{"compound": "Ti5NbRu6", "space_group": "Immm", "method": "r²SCAN", "interband ε2 (0.5 eV)": 24, "interband ε2 (0.75 eV)": 31, "interband ε2 (1 eV)": 22, "interband ε2 (1.25 eV)": 18, "interband ε2 (1.5 eV)": 21, "interband ε2 (2 eV)": 35}
{"compound": "Sc4Pd7Ga6", "space_group": "Im-3m", "method": "r²SCAN", "interband ε2 (0.5 eV)": 60, "interband ε2 (0.75 eV)": 58, "interband ε2 (1 eV)": 60, "interband ε2 (1.25 eV)": 43, "interband ε2 (1.5 eV)": 23, "interband ε2 (2 eV)": 12}
{"compound": "ZrTiFe", "space_group": "Imma", "method": "r²SCAN", "interband ε2 (3 eV)": 15, "interband ε2 (5 eV)": 11}
{"compound": "La2AuZn4Ge3", "space_group": "P-4m2", "method": "r²SCAN", "interband ε2 (3 eV)": 19, "interband ε2 (5 eV)": 7.7}
{"compound": "SrCo2Ga", "space_group": "P63/mmc", "method": "r²SCAN", "interband ε2 (3 eV)": 9.2, "interband ε2 (5 eV)": 4.6}
{"compound": "Y3Pt8Cu", "space_group": "R3m", "method": "r²SCAN", "interband ε2 (0.5 eV)": 76, "interband ε2 (0.75 eV)": 53, "interband ε2 (1 eV)": 39, "interband ε2 (1.25 eV)": 27, "interband ε2 (1.5 eV)": 20, "interband ε2 (2 eV)": 25}
{"compound": "AlGe", "space_group": "P-1", "method": "r²SCAN", "interband ε2 (3 eV)": 27, "interband ε2 (5 eV)": 8.7}
{"compound": "TbSb2 (terbium diantimonide)", "space_group": "Cmce", "method": "r²SCAN+rVV10", "interband ε2 (0.5 eV)": 47, "interband ε2 (0.75 eV)": 27, "interband ε2 (1 eV)": 24, "interband ε2 (1.25 eV)": 20, "interband ε2 (1.5 eV)": 15, "interband ε2 (2 eV)": 13}
{"compound": "Ba5GaBr5", "space_group": "C2/m", "method": "r²SCAN+rVV10", "interband ε2 (0.5 eV)": 11, "interband ε2 (0.75 eV)": 8.4, "interband ε2 (1 eV)": 6.8, "interband ε2 (1.25 eV)": 5.9, "interband ε2 (1.5 eV)": 4.8, "interband ε2 (2 eV)": 3.5}
{"compound": "Sr2Rh3Ir2B4", "space_group": "Fmmm", "method": "r²SCAN", "interband ε2 (3 eV)": 10, "interband ε2 (5 eV)": 7.4}
{"compound": "Y2CuSi3", "space_group": "P6/mmm", "method": "r²SCAN", "interband ε2 (3 eV)": 11, "interband ε2 (5 eV)": 9.6}
{"compound": "CrAlB", "space_group": "Cmcm", "method": "r²SCAN", "interband ε2 (0.5 eV)": 13, "interband ε2 (0.75 eV)": 15, "interband ε2 (1 eV)": 13, "interband ε2 (1.25 eV)": 13, "interband ε2 (1.5 eV)": 19, "interband ε2 (2 eV)": 24}
{"compound": "La2MgPd4Al3", "space_group": "P-4m2", "method": "r²SCAN", "interband ε2 (3 eV)": 5.4, "interband ε2 (5 eV)": 5.5}
{"compound": "Sc5RhIn4", "space_group": "P4/mmm", "method": "r²SCAN", "interband ε2 (3 eV)": 13, "interband ε2 (5 eV)": 11}
{"compound": "NbCuZn11", "space_group": "C2/m", "method": "r²SCAN", "interband ε2 (0.5 eV)": 63, "interband ε2 (0.75 eV)": 47, "interband ε2 (1 eV)": 35, "interband ε2 (1.25 eV)": 28, "interband ε2 (1.5 eV)": 29, "interband ε2 (2 eV)": 22}
{"compound": "Mg2IrZn", "space_group": "Pmmn", "method": "r²SCAN", "interband ε2 (0.5 eV)": 42, "interband ε2 (0.75 eV)": 50, "interband ε2 (1 eV)": 35, "interband ε2 (1.25 eV)": 28, "interband ε2 (1.5 eV)": 26, "interband ε2 (2 eV)": 20}